Computed values

DFT-r2SCAN predicts that a near-interface C dangling bond backed by three Si, Al$_2$O$_3$ on 4H-SiC(0001) (1.0 Å into the 4H-SiC from interface 2, the C face, (000-1), of 4H-SiC against Al2O3, total charge +1, reaction: among the atoms of C-H + H on an anion, a step that breaks C-H, O-Al and O-H and forms C-H, O-H and Al-O) (remark: one path at one site in one model; not checked against measurements) has an energy of the initial state relative to the neutral dangling bond alone, H2 in the gas and a hole at the valence edge of 4H-SiC of -2.30 eV and an energy of the final state relative to the neutral dangling bond alone, H2 in the gas and a hole at the valence edge of 4H-SiC of -1.81 eV.

DFT-HSE06 predicts that a C dangling bond (backed by three Si, a C adatom over a second-layer C) near the interface of nitrided SiO2 on the polar faces of 4H-SiC (0.5 Å into the amorphous SiO2 from interface 1, the Si face, (0001), of 4H-SiC against nitrided SiO2, total charge +1, reaction: C-H + H on an anion → bare C + H2) (remark: one path at one site in one model; the bonds that change differ from those named; an end point may not be fully relaxed; the path dips below its start; the reactants have a lower arrangement; this method missed its lab check) has an energy of the initial state relative to the neutral dangling bond alone, H2 in the gas and a hole at the valence edge of 4H-SiC of -2.81 eV.